First-principles data

| crystal | system | theory | remark | result |
|---|---|---|---|---|
| one Pt atom filling a single Ni vacancy 0.2 Å beneath the Al/Ni-terminated (110) facet of NiAl | - | rev-vdW-DF2 | this method missed its lab check on pure metals | energy to replace one nickel atom with platinum, using solid platinum and ferromagnetic solid nickel as reservoirs -1.08 eV; segregation energy E_seg with respect to the same type of site at a depth of 4.2 Å (negative if this site is favoured) -0.63 eV |
| Br_Ti in C49-TiSi2(021) (Si termination, site depth 4.5 Å) | axes a < c < b, Br relaxes off the site | r²SCAN+rVV10 on rescaled rev-vdW-DF2 geometries | the same calculation in rev-vdW-DF2 missed its lab check on pure metals; the real surface would probably be partly covered by its own adatoms; metastable, as a structure with a displaced host atom lies over 1 eV lower | ΔE for host + HBr(g) → host with Br replacing one Ti + ½ H2(g) + Ti(s) 7.11 eV |